triclinic C10H8N2O2Te in P-1
functional: optB88-vdW
remark: doubtful: it includes the strain energy of another functional's geometry
E_form: -0.1 eV atom⁻¹

PtHgF6 in R-3, +1.6% uniaxial strain along [0001], other dimensions held
functional: PBEsol
calculated lowest direct bandgap: 1.702 eV

orthorhombic SrYAgSe3 in Cmcm
functional: r2SCAN+rVV10
calculated lowest direct bandgap: 1.961 eV

monoclinic CaSnCl4 in C2/m, biaxial ε_∥ = +3.6%, (100) plane
functional: HSE06
calculated bandgap: 3.8 eV